Simulation summary

We ran transition-state theory on r2SCAN+rVV10 (no better than guessing on published processes) on the initial uptake of TiCl4 after the inhibitor acetic acid (100 Pa; a full layer wherever it stays) on TiN(100) (bare) vs. a-Si3N4 (NH2: 4.3 nm⁻², NH: 4.3 nm⁻²) (precursor at 10 Pa) (remark: this method missed its lab check on sticking probabilities; first steps on ideal surfaces, not a film's selectivity; one patch of a glass that a learned potential made; the limits are for a further step that takes 1 s or no time; the slab has a lower form; this approach missed its lab check on selectivity; uptake on TiN(100) is rough) and found that its lower limit of the base-10 logarithm of the rate of uptake on TiN(100) relative to that on Si3N4 at 150 °C is -7.1, its lower limit of the base-10 logarithm of the rate of uptake on TiN(100) relative to that on Si3N4 at 250 °C is -8.3, its lower limit of the base-10 logarithm of the rate of uptake on TiN(100) relative to that on Si3N4 at 350 °C is -9.2, its upper end of the estimated range of log10 of the TiN(100)-to-Si3N4 uptake rate ratio at 150 °C is 3.9, its upper end of the estimated range of log10 of the TiN(100)-to-Si3N4 uptake rate ratio at 250 °C is 3.0 and its upper end of the estimated range of log10 of the TiN(100)-to-Si3N4 uptake rate ratio at 350 °C is 2.5.